| crystal | space group | method | remark | volume [Å³ per atom] |
|---|---|---|---|---|
| Ti4V | I4/m, No. 87 | PET-MAD-S 1.6 (machine-learned potential) | doubtful: it relaxed to a cell whose proportions differ from the given one's by over 8% | 16.5 |